Computed values

Cs2RbBiF6 [#225], p-type transport | r2SCAN+SOC | Seebeck coefficient α for a doping density of 1e+18/cm³ at 900 K 768 μV/K | Seebeck coefficient α for a doping density of 1e+19/cm³ at 900 K 569 μV/K | Seebeck coefficient α for a doping density of 1e+20/cm³ at 900 K 370 μV/K | Seebeck coefficient α for a doping density of 1e+21/cm³ at 900 K 167 μV/K
Zn3InGaO6 [#160] | r2SCAN+SOC | intrinsic Seebeck coefficient along the a axis at 900 K -652 μV/K | undoped c-axis Seebeck coefficient at 900 K -908 μV/K
YVO2(SeO3)2 [#39] | r2SCAN+SOC | undoped electrical conductivity over relaxation time along the a axis at 900 K 7.3e-06 ×10¹⁸ per Ω m s | σ_b/τ (undoped, 900 K) 0.0026 ×10¹⁸ per Ω m s | intrinsic c-axis conductivity per unit relaxation time (σ_c/τ) at T = 900 K 0.0015 ×10¹⁸ per Ω m s
Ag2CdGeTe3Se [Cm], at 300 K | r2SCAN+rVV10 | frequency below which phonons contribute 50% of κ_L 22 1/cm | frequency below which phonons contribute 90% of κ_L 81 1/cm